DFT results

ordered Ba$_{0.25}$Sr$_{0.75}$CdSbBr (Pm, no. 6); HSE (remark: doubtful: it includes the strain energy of another functional's geometry); excess enthalpy over a mechanical mixture of R$\bar{3}$m SrCdSbBr and R$\bar{3}$m BaCdSbBr: -0.387 meV atom⁻¹